DFT results

Compound; Symmetry; System; Method; Remark; Result
BiSc3Te2; I4/mmm; (100)-oriented surface, 8.3 Å film; DFT (r2SCAN); -; "average nearest-neighbour interatomic distance 2.894 Å; slab thickness d between the centres of the outermost atoms 6.980 Å; shortest interatomic distance 2.808 Å"
V3GaC; Cmcm; B substituting for C, 1 in 6; DFT (r2SCAN); -; "cell length a 2.986 Å; unit-cell edge length b 10.13 Å; length of lattice vector c 7.965 Å; average bond length at the dopant site (6 nearest neighbors) 2.062 Å; relative change in volume per atom 0.477 %"
VMoCr2O6; R3; neutral vanadium antisite on the chromium site (site 1 of 2), 40-atom cell; DFT (PBEsol); -; "density of states within about 0.4 eV of the Fermi energy 0.456 states/eV per atom; spin polarization near the Fermi level -46.23 %; total magnetization of the cell 4.661 μ_B; maximum local spin moment 1.793 μ_B"
LaCsTe2; R-3m; -; GAM; -; mh* (harmonic average over directions) 0.629 m_e
ScHfCo2; P4/mmm; neutral Hf-on-Co antisite, 32-atom cell; DFT (r2SCAN); -; "density of states within about 0.4 eV of the Fermi energy 0.454 states/eV per atom; spin polarization near the Fermi level 49.48 %; total magnetization of the cell 10.18 μ_B; maximum local spin moment 1.233 μ_B"
MgNiSi; I4/mmm; Al substituting for Si, 1 in 10; PET-OMat-S (machine-learned potential); -; substitution energy 0.63 eV
Cu7Ag; P4/mmm; (110)-oriented surface, 5.5 Å film; DFT (r2SCAN); -; surface formation energy 1.52 J/m^2
LiMnPO5; P-1; N substituting for P, 1 in 4; optPBE-vdW; -; "total magnetization of the cell 0.000 μ_B; maximum local spin moment 2.430 μ_B"
Hf2NbWC4; C2/m; (010) surface, 7.9 Å film; DFT (PBEsol); -; vacuum work function 3.66 eV
BiZnCu; F-43m; -; MVS; -; density of states within about 0.4 eV of the Fermi energy 0.284 states/eV per atom
AgCu4; I4/mmm; (110) surface, 7.5 Å film; DFT (r2SCAN); -; surface formation energy 1.43 J/m^2
sulfur trioxide; P21/c; vanadium replacing sulfur, 1 in 8; r2SCAN+rVV10; -; substitution energy -2.48 eV
Mo3NbS7Se; Pm; bismuth replacing molybdenum (Bi_Mo) (next to 6 S), 1 in 6; HSE06+D3(BJ); doubtful: it includes the strain energy of another functional's geometry; substitution energy 5.55 eV
NiV3; Pm-3n; tungsten replacing nickel (W_Ni), 1 in 8; TPSS; -; density of states within about 0.4 eV of the Fermi energy 1.227 states/eV per atom
In3Te; R-3m; neutral hydrogen at an interstitial site (H_i), 28-atom cell, from the pure elements; DFT (PBEsol); -; defect formation energy 0.84 eV
AuLaGe; P-6m2; (11-20)-oriented surface, 4.4 Å film; hybrid DFT (HSE06); -; density of states within about 0.2 eV of the Fermi energy 0.578 states/eV per atom